TaNiCu(11-20) surface (No. 187), 10.3 Å film
functional: HSE06
remark: doubtful: it includes the strain energy of another functional's geometry
surface energy: 2.45 J m-2

IrPt8 (I4/mmm), (110) surface, 11.7 Å film
functional: r2SCAN+SOC
work function φ: 5.63 eV

Pb4S3Se (No. 65), neutral O at an interstitial site, 32-atom cell, from the pure elements
functional: LDA
remark: doubtful: it includes the strain energy of another functional's geometry
E_form: -1.09 eV

Hf2ZrTaSe8 (No. 6), 2D sheet, 1 layer
functional: HSE06+D3(BJ)
calculated bandgap: 0.00 eV